Crystal	Symmetry	Case	Theory	Near-Fermi-level density of states (DOS, window half-width ≈ 0.2 eV) [states/eV per atom]	Mean Fermi velocity ⟨vF⟩ [10⁵ m/s]	Electron spin polarization in an energy window around EF [%]	Largest on-site spin moment [Bohr magnetons]	Magnetocrystalline anisotropy constant K (K > 0 for an easy axis) [MJ/m³]	Orbital magnetic moment of the most magnetic element [Bohr magnetons]
CoAg	R-3m	+1.6% biaxial strain in the (0001) plane, other dimensions held	PBEsol	1.179	3.122	-75.05	1.784	-1.072	0.104